Computed values

Al3GaPAs3 (Amm2, orthorhombic), Cd incorporated on the Al sublattice (next to 4 As), 1 in every 18 substituted
functional: HSE06
computed widest gap near the Fermi level: 1.778 eV
computed gap between filled and empty levels: 0.000 eV

La4Zn4Al3In (Pm)
functional: WC
density of states within about 0.4 eV of the Fermi level: 0.620 states/eV per atom

L10 FeNi (P4/mmm, tetragonal), (110) surface, film thickness 7.0 Å
functional: CHGNet 0.3.0 (machine-learned potential)
surface energy: 1.37 J/m²

PtNi6Zn2 (C2/m), (100) surface, 15.1 Å film
functional: BEEF-vdW
work function: 4.58 eV

Hf2Pt3 intermetallic (I4/mmm, tetragonal), (001) surface, film thickness 14.6 Å
functional: HSE06
remark: doubtful
density of states within about 0.2 eV of the Fermi level: 0.671 states/eV per atom

scandium bismuth aluminum oxide (ScBi2AlO6) (P21/c, monoclinic), (010) surface, film thickness 5.6 Å
functional: HSE06
computed smallest direct gap: 3.691 eV

Ca2CdI6 (P-31m)
functional: rVV10
hole mass (harmonic mean over directions): 0.582 m_e
shear modulus (Hill average): 8.17 GPa
Young's modulus (Hill average): 21.15 GPa
elastic constant C11: 34.16 GPa
elastic constant C12: 11.66 GPa

strontium yttrium selenide (SrY4Se5) (R-3m, rhombohedral)
functional: r2SCAN
density of states within about 0.4 eV of the Fermi level: 0.399 states/eV per atom

SnSi5C6 (Cm, monoclinic), Ge incorporated on the Si sublattice (site 2 of 5), 1 in every 15 substituted
functional: r2SCAN
lattice constant a: 11.75 Å
lattice constant b: 3.158 Å
lattice constant c: 7.575 Å
mean distance from the doped site to its 4 nearest neighbours: 2.002 Å
change in volume per atom: 0.740 %

silver zinc indium sulfide (AgZn2InS4) (I-42m, tetragonal), Sb incorporated on the Zn sublattice, 1 in every 10 substituted
functional: PBEsol
net spin moment of the cell: 0.926 μB
largest spin moment on one atom: 0.252 μB

La4SbTe2Se (P2/m, monoclinic)
functional: r2SCAN
lattice constant a: 7.832 Å
lattice constant b: 4.527 Å
lattice constant c: 7.911 Å
density: 6.346 g/cm³
mean distance to the nearest neighbour: 3.159 Å
mean distance from Se to its 6 nearest neighbours: 3.106 Å

tetratantalum hafnium pentacarbide (I4/m, tetragonal), B incorporated on the C sublattice (next to 2 Hf and 4 Ta), 1 in every 15 substituted
functional: r2SCAN
density of states within about 0.4 eV of the Fermi level: 0.282 states/eV per atom

Sc5CO5 (C2/m, monoclinic), neutral O-site vacancy (site 3 of 3), 33-atom supercell, referenced to the pure elements
functional: SevenNet-l3i5 (machine-learned potential)
formation energy: 6.62 eV

CaMg8Y3 intermetallic (P3m1, trigonal), Ti incorporated on the Y sublattice (next to 3 Ca, 12 Mg and 1 Y), 1 in every 9 substituted
functional: r2SCAN+D3(BJ)-ATM
substitution energy: 1.50 eV

RbKAgP (P21/m)
functional: HSE06
computed band gap: 1.85 eV

Sr2Zn3Ga5 intermetallic (P-4m2, tetragonal), neutral Sr-site vacancy, 30-atom host supercell
functional: MS0
density of states within about 0.4 eV of the Fermi level: 0.358 states/eV per atom

Zr4CoPd intermetallic (P4/mcc, tetragonal), (101) surface, film thickness 8.2 Å
functional: HSE06
work function: 3.45 eV

vanadium boride (V3B2) (P4/mbm, tetragonal), Br incorporated on the B sublattice, 1 in every 12 substituted
functional: OFR2
density of states within about 0.4 eV of the Fermi level: 0.393 states/eV per atom

Mo2W2Cr2VTa (P-4m2, tetragonal)
functional: r2SCAN
lattice constant a: 4.356 Å
lattice constant c: 6.164 Å
density: 12.72 g/cm³
mean distance to the nearest neighbour: 2.656 Å
mean distance from W to its 8 nearest neighbours: 2.668 Å
mean distance from Cr to its 8 nearest neighbours: 2.668 Å

molybdenum rhenium sulfide (MoReS4) (Cm, monoclinic)
functional: r2SCAN+D3(BJ)
volume: 17.8 Å³ per atom

Sc2Zn (I4/mmm), (100) surface, 9.8 Å film
functional: HSE06
remark: doubtful: it includes the strain energy of another functional's geometry
surface energy: 1.39 J/m²

CuAsO4 (C2/c, monoclinic)
functional: MACE-MPA-0 (machine-learned potential)
bulk modulus: 22 GPa

Cu2ZnGeTe4 (I-42m), Ni substituting for Ge, 1 in 4
functional: PBEsol+DMFT
largest lasting moment of a d shell in the paramagnet: 0.248 μB
largest instantaneous moment of a d shell: 0.979 μB

LaPtGa2Al (Imm2), (100) surface, 12.8 Å film
functional: r2SCAN
work function: 4.02 eV

Pd9GaSn2 (I4mm), neutral Pd vacancy (site 4 of 6), 24-atom cell
functional: r2SCAN
mean outward shift of the defect site's first shell of neighbours: -0.073 Å
largest shift of a host atom: 0.388 Å

PtCo2NiGe4 (Pm)
functional: PET-OMat-S (machine-learned potential)
transverse speed of sound in a polycrystal: 2.444 km/s
elastic Debye temperature: 336.1 K

FrNa2Bi intermetallic, (010) slab, slab thickness of about 8 Å, indexed in the ordered cell, Na atoms nearest the surface replaced with K
functional: HSE06
electron affinity: 1.66 eV

GaInAsP (P1, triclinic)
functional: HSE06
shear modulus (Hill average): 30.52 GPa
Young's modulus (Hill average): 79.12 GPa
energy of mixing from InGaP2 and InGaAs2 in the Cmmm structure: 4.243 meV/atom
Poisson's ratio (Hill average): 0.296
Vickers hardness (empirical estimate): 4.608 GPa
longitudinal speed of sound in a polycrystal: 4.720 km/s

MgTl2Cl4 (C2/m)
functional: r2SCAN
mean electron effective mass: 0.78 electron masses

PtCu3 intermetallic (I4/mmm, tetragonal), (100) surface, film thickness 5.6 Å
functional: PBEsol
work function: 5.00 eV

CaZnAl intermetallic (Imm2, orthorhombic), (100) surface, film thickness 6.8 Å
functional: PBEsol
work function: 3.59 eV

Fe3Pt2Ni (C2/m), (100) surface, 12.8 Å film
functional: r2SCAN
surface energy: 1.53 J/m²